First-principles data

InSbSTe₂ (R3m, no. 160) by LDA (remark: doubtful: the cell is unstable against strain in DFT) => elastic stiffness c44 6.78 GPa, isotropic Poisson ratio (VRH) 0.395
ordered In₀.₅Ga₀.₅P₀.₅As₀.₅ (P3m1, no. 156), at 4 GPa by optB88-vdW => average volume per atom 24.0 Å³ per atom
In₆AlP₅As₂ (R3m, no. 160) by PBE (remark: doubtful: it includes the strain energy of another functional's geometry) => ΔEf -0.26 eV per atom
Ga₂AsBi (P-4m2, no. 115), at 1.5 GPa by SCAN => average volume per atom 21.9 Å³ per atom
Ba₂FeNbO₆ (P4/mmm, no. 123), -3% biaxial strain in the (110) plane by PBEsol (remark: not the ground state) => average volume per atom 12.6 Å³ per atom
SnOS (P4/nmm, no. 129) by PET-OMat-S (machine-learned potential) => average volume per atom 16.5 Å³ per atom
In₃Ga₂AlP₆ (C222, no. 21), on the lattice of In3Ga2AlAs6 by PBEsol => G_Hill 36.46 GPa, Young's modulus (Voigt–Reuss–Hill average) 85.56 GPa, isotropic Poisson ratio (VRH) 0.173, longitudinal wave velocity of the polycrystalline aggregate 4.923 km s⁻¹, speed of sound (shear waves, polycrystal) 3.094 km s⁻¹
Sc₂Ge₂Te₅ (P-3m1, no. 164), -3% biaxial strain in the (0001) plane, other dimensions held by LDA => average electron effective mass 0.54 m0
BaI2 (R-3m) by rVV10 => ρ_calc 4.350 g/cc, average nearest-neighbor distance ⟨dNN⟩ 3.474 angstrom, cell parameter a 5.242 angstrom, c 37.64 angstrom, average Ba-site bond length (6 nearest neighbors) 3.474 angstrom [expt.: BaI2 (orthorhombic, Pnma): density = 5.15 g/cm³ (298 K)]
β′-AgZn (Pm-3m, no. 221), -2.25% biaxial strain in the (001) plane by WC (remark: doubtful) => strain-induced change in total energy 2.414 meV/atom
YGaN₂ (P4/mmm, no. 123) by MACE-MPA-0 (machine-learned potential) => incompressibility 158 GPa
Ag₂InSn (P-6m2, no. 187), -1.5% uniaxial strain along [0001] by PBE => density of states within about 0.2 eV of the Fermi energy 0.403 states/eV per atom, strain-induced change in total energy 0.945 meV/atom, σ_uniaxial (tensile > 0) -0.878 GPa
FeCo₂Ni₃ (C2/m, no. 12) by EAM (force field) => G_Hill 67.43 GPa, Young's modulus (Voigt–Reuss–Hill average) 178.5 GPa
ScGaN2 (P3m1) by GW (G₀W₀@PBE) => computed electronic band gap 2.92 eV
GaAl₂PAs₂ (I-4m2, no. 119) by LDA => average volume per atom 21.6 Å³ per atom
2H-SiC (P6₃mc, no. 186) by PBE+rVV10L => ΔEf -0.27 eV per atom [expt.: SiC (phase not stated): formation enthalpy = -66.2 kJ/mol, or -0.343 eV/atom (298 K)]